Simulation summary

B2 CsH by r2SCAN meta-GGA -> theoretical minimum direct energy gap 3.18 eV; vs measured: CsH (Fm-3m): band gap 4.4 eV (at zero pressure)
Br2 Ca2 Cu1 O2 (I4/mmm) by r²SCAN+rVV10 -> theoretical minimum direct energy gap 1.20 eV
Cs3 Ni2 O5 (Cm) by r²SCAN+U -> theoretical minimum direct energy gap 0.53 eV
Cd1 Cu2 Te4 Zr1 (P-42m) by r2SCAN meta-GGA -> theoretical minimum direct energy gap 1.71 eV
NaN3 (P63/mmc) by rev-vdW-DF2 -> theoretical minimum direct energy gap 3.05 eV
Cl4 Cs2 I2 Pt1 (I4/mmm) by HSE06 hybrid DFT -> theoretical minimum direct energy gap 0.79 eV
Al1 Li3 S4 Zn1 (P21) by r²SCANh -> theoretical minimum direct energy gap 4.86 eV, theoretical density 2.40 g/cm3, energy relative to the most stable decomposition products 33 meV/atom
CsLiWO4 (I-4) by r²SCAN+rVV10 -> theoretical minimum direct energy gap 5.23 eV